DFT results

compound, symmetry, case, method, remark, result
CaGaP, "P4/nmm, #129", -, r²SCAN, -, density of states within about 0.2 eV of the Fermi level 0.198 states/eV per atom
Ti₃NbMoAl₃, "P4mm, #99", -, r²SCAN, -, density of states within about 0.2 eV of the Fermi level 1.038 states/eV per atom
Nb₂Si, "I4/mcm, #140", cell parameters taken from Zr₂Si, r²SCAN, -, density of states within about 0.2 eV of the Fermi level 0.658 states/eV per atom
VRuCoSi₃, "R3m, #160", under biaxial strain of -1% in the (0001) plane, N12, -, "density of states within about 0.2 eV of the Fermi level 0.666 states/eV per atom; energy relative to the unstrained cell 2.219 meV/atom; mean in-plane stress, positive in tension -2.795 GPa"
CaLa, "P6̄m2, #187", -, HSE, -, density of states within about 0.2 eV of the Fermi level 1.304 states/eV per atom; mean Fermi velocity 2.679 10⁵ m/s
ordered NbGa₀.₅Al₁.₅, "R3̄m, #166", -, HSE, -, density of states within about 0.2 eV of the Fermi level 0.489 states/eV per atom
YPd2AlGa2, P-3m1, -, HSE, -, density of states within about 0.2 eV of the Fermi level 0.389 states/eV per atom
Ti3S2Se4, P3m1, -1% biaxial strain in the (0001) plane, r2SCAN+D3(BJ), -, "density of states within about 0.2 eV of the Fermi level 0.218 states/eV per atom; energy relative to the unstrained cell 2.002 meV/atom; mean in-plane stress, positive in tension -1.488 GPa"
La₂Rh₃Ge, "R3̄m, #166", "(0001) plane strained biaxially by -4.5%, remaining dimensions unchanged", HSE, -, "density of states within about 0.2 eV of the Fermi level 0.405 states/eV per atom; energy relative to the unstrained cell 72.38 meV/atom; mean in-plane stress, positive in tension -15.45 GPa"
Ca₂PdNiZn, "Imm2, #44", -, optB86b-vdW, -, density of states within about 0.2 eV of the Fermi level 0.463 states/eV per atom
IrO2, P42/mnm, "+2% uniaxial strain along [100], other dimensions held", OFR2, -, "density of states within about 0.2 eV of the Fermi level 0.517 states/eV per atom; energy relative to the unstrained cell 4.067 meV/atom; uniaxial stress, positive in tension 6.372 GPa"
beta-LiAl, -, under biaxial strain of +1.5% in the (110) plane, HSE, "doubtful: the k-mesh, or the interpolation on it, may be too coarse", density of states within about 0.2 eV of the Fermi level 0.127 states/eV per atom